Calculations on a substitutional gallium impurity at the aluminum site next to a substitutional zirconium impurity at the aluminum site in AlN (aluminum nitride) (charge 0, spin 1/2, about Cs symmetry, nucleus: N with 3 Al at 1.85 to 1.87 Å and 1 Zr at 2.14 Å, 2.14 Å from the atom with the most spin) with DD-PBE0 on HSE06 geometries yield an isotropic part of the nitrogen-14 hyperfine tensor of -0.28 MHz, a nitrogen-14 anisotropic hyperfine parameter (A∥ − a)/2 of 1.97 MHz and a N↑ − N↓ in the atom's Voronoi cell of 0.052 electrons.